Calculated properties

With PET-MAD-S 1.6 (machine-learned potential), we obtain for Cs₂Li₂Cd₂Se₃S [No. 5] a Voigt–Reuss–Hill shear modulus of 14.79 GPa, a Young's modulus (Voigt–Reuss–Hill average) of 36.78 GPa, a Poisson's ratio νH in the Hill approximation of 0.244, a polycrystalline longitudinal sound velocity of 3.089 km/s, a polycrystalline transverse sound velocity of 1.798 km/s and a Debye temperature from elastic constants of 195.4 K.
With DD-PBE0, we obtain for RbKAuAs [No. 11] a theoretical energy band gap of 1.77 eV.
With DFT-PBEsol, we obtain for Sr₃Ag₂Mg₂P₄ [No. 164] a formation energy from the elements of -0.88 eV/atom.
Calculations on NiPt [No. 12] with DFT-PBEsol yield a theoretical energy band gap of 0.00 eV. Experiment gives Pt0.5Ni0.5 (alloy, disordered fcc, Fm-3m) a band gap of 0 eV (a metal, no gap).
With DFT-PBEsol, we obtain for SnGeSi [No. 8] (remark: doubtful: it relaxed to a cell whose proportions differ from the given one's by over 8%) a cell volume per atom of 25.3 Å3/atom.
With DFT-r2SCAN, we obtain for TlHfS₂Cl [No. 11] (uniaxially strained by +1.5% along [010]) a low-frequency dielectric constant of 23.1.
With rVV10, we obtain for Sn₃MgO₄ [No. 38] ([010], [100] shear strain component = +4.5%) a minimum optical phonon frequency ω_min at the Γ point (imaginary modes negative) of 73.36 cm^-1.
With vdW-DF2, we obtain for Sr₃ZnCuO₅ [No. 44] a N(E) within ~0.4 eV of EF of 0.086 states/eV per atom.